DFT results

With DFT (r2SCAN), we obtain for Ga2PSb (P3m1) (-1% uniaxial strain along [1-100]) a lattice constant a of 4.054 Å, a cell length c of 6.770 Å, a D_calc of 5.001 g cm⁻³, a mean nearest-neighbour (NN) spacing of 2.436 Å, a shortest bond length from P to its first coordination sphere of 2.368 Å and a first-shell P bond distance (max.) of 2.461 Å.
With DFT-PBEsol, we obtain for tetragonal lanthanum yttrium indium nitride (La2YInN) (P4/mmm, No. 123) a speed of sound (shear waves, polycrystal) of 2.729 km s⁻¹ and a Debye temperature (elastic) of 309.6 K.
With PET-OMAD-S (machine-learned potential), we obtain for ZrAuZn4 (P6/mmm) a volume of 15.6 A^3/atom.
Calculations on hexagonal intermetallic YCu2Al3 (P6/mmm, No. 191) with hybrid DFT (HSE06) yield a bulk elastic modulus of 101 GPa.
Calculations on monoclinic C2 Cl1 F1 La2 N4 (Pm, No. 6) with DFT-PBEsol yield a lowest optical-branch frequency at the BZ center (negative for an imaginary mode) of 80.77 cm-1, an average high-frequency dielectric constant of 4.548 and a direction-averaged n(0) of 2.132.
With DFT (r2SCAN), we obtain for hexagonal As1 Rb2 Sb1 Zn2 (P-6m2, No. 187) a volume of 31.1 A^3/atom.
Calculations on Li5HF4 (R-3m) (+3% biaxial strain in the (0001) plane, other dimensions held) with RS-DDH yield a calculated lowest direct bandgap of 9.160 eV.
With SCAN, we obtain for V6IrGa (Pm-3) a volume of 13.2 A^3/atom.
Calculations on monoclinic In1 Sb1 Se4 (C2/m, No. 12) with DFT-PBEsol yield a lowest optical-branch frequency at the BZ center (negative for an imaginary mode) of 52.39 cm-1.
With DFT-PBEsol, we obtain for cubic intermetallic LaYAuZn (F-43m, No. 216) a bulk elastic modulus of 71 GPa.
Calculations on trigonal Ca1 I1 N1 Sr1 (P-3m1, No. 164) with DFT-PBEsol yield a stiffness matrix element C33 of 92.76 GPa, a stiffness matrix element C44 of 27.61 GPa, an isotropic Poisson ratio (VRH) of 0.247, a longitudinal wave velocity of the polycrystalline aggregate of 4.469 km s⁻¹, a speed of sound (shear waves, polycrystal) of 2.591 km s⁻¹ and a Debye temperature (elastic) of 296.6 K.
Calculations on trigonal calcium beryllium copper arsenide (Ca3Be2Cu2As4) (P-3m1, No. 164) with PET-OMAD-S (machine-learned potential) yield a lowest optical-branch frequency at the BZ center (negative for an imaginary mode) of 54.62 cm-1.
With DFT-PBEsol, we obtain for orthorhombic Ge2 O6 Sc1 Ta1 (Amm2, No. 38) a volume of 13.2 A^3/atom.
With DFT (LDA), we obtain for orthorhombic molybdenum zirconium nitride (Mo2ZrN) (Cmmm, No. 65) a density of states within about 0.2 eV of the Fermi energy of 0.864 states/eV per atom and an average vF of 3.271 10⁵ m/s.
With DFT (r2SCAN), we obtain for monoclinic intermetallic NbVAu2Al2 (C2/m, No. 12) a D_calc of 10.12 g cm⁻³, a mean nearest-neighbour (NN) spacing of 2.659 Å, a mean nearest-neighbour (NN) distance of niobium for a coordination number of 14 of 2.940 Å and a mean nearest-neighbour (NN) distance of vanadium for a coordination number of 14 of 2.899 Å.
Calculations on Sr2IrRuFe2Pb4 (C222) with HSEsol yield a density of states within about 0.2 eV of the Fermi energy of 0.301 states/eV per atom, a spin polarization near EF of 42.29 % and a maximum spin magnetic moment on a single atom of 3.298 μ_B.
With DFT (LDA), we obtain for GeSi5N8 (F-43m) (-0.8% uniaxial strain along [111]) a calculated band-gap energy of 3.34 eV.
Calculations on Ti2WNi (P4/mmm) with DFT-PBEsol yield a stiffness matrix element C13 of 126.8 GPa, a stiffness matrix element C33 of 278.5 GPa, a stiffness matrix element C44 of 64.10 GPa, an isotropic Poisson ratio (VRH) of 0.352, a longitudinal wave velocity of the polycrystalline aggregate of 5.213 km s⁻¹ and a speed of sound (shear waves, polycrystal) of 2.491 km s⁻¹.
With DFT-PBEsol, we obtain for trigonal Al2 As1 Bi2 In1 (P3m1, No. 156) a calculated band-gap energy of 0.00 eV.
Calculations on TaPt (Pmma) with hybrid DFT (HSE06) yield a volume of 16.1 A^3/atom.
Calculations on hexagonal calcium gold arsenide (CaAuAs) (P-6m2, No. 187) (+1.5% uniaxial strain along [1-100]) with optPBE-vdW yield a density of states within about 0.2 eV of the Fermi energy of 0.263 states/eV per atom, an average vF of 3.870 10⁵ m/s, a strain energy Es of 1.141 meV per atom and a σ (uniaxial, tension positive) of 0.982 GPa.
Calculations on Ca2Pd3Zn (R-3m) with hybrid DFT (HSE06) (remark: without LO-TO splitting) yield a top zone-centre optical mode of 228 cm-1.
With PET-OMAD-S+D3(BJ) (machine-learned potential), we obtain for hexagonal ordered Ga0.5Al0.5S (P-6m2, No. 187) a lowest optical-branch frequency at the BZ center (negative for an imaginary mode) of 33.34 cm-1.
With DFT-PBEsol, we obtain for orthorhombic potassium sodium oxide (KNaO) (Cmce, No. 64) a calculated lowest direct bandgap of 1.272 eV.
Calculations on tetragonal zirconium dioxide (P4_2/nmc, No. 137) (+1.5% shear strain between [100] and [001]) with DFT-PBEsol yield a calculated band-gap energy of 3.98 eV. When unstrained ZrO2 (tetragonal, P42/nmc) is measured, the band gap is 5.8 eV.
Calculations on monoclinic Al2 Na2 S3 Se1 (C2, No. 5) with MACE-MPA-0+D3(BJ) (machine-learned potential) yield an E_form of -1.24 eV/atom.
Calculations on rhombohedral As1 Br6 Cs1 Li2 (R-3, No. 148) with DFT (r2SCAN) (remark: without LO-TO splitting) yield a top zone-centre optical mode of 284 cm-1.
Calculations on MnFe2Si (Fm-3m) with DFT-PBEsol yield a lowest optical-branch frequency at the BZ center (negative for an imaginary mode) of 248.9 cm-1.
Calculations on BaZn2BiP (F222) with hybrid DFT (HSE06) yield a density of states within about 0.4 eV of the Fermi energy of 0.223 states/eV per atom and an excess enthalpy over a mechanical mixture of I4/mmm BaZn2Bi2 and I4/mmm BaZn2P2 of 84.50 meV per atom.
Calculations on cubic intermetallic TiAl3Co4 (Im-3m, No. 229) with AM05 yield a density of states within about 0.4 eV of the Fermi energy of 0.615 states/eV per atom.
With vdW-DF3-opt1, we obtain for TaMo2N (C2/m) an E_form of -0.49 eV/atom.
Calculations on trigonal Nb1 S2 Se2 Ta1 (P3m1, No. 156) with r²SCAN+rVV10 yield a volume of 21.1 A^3/atom.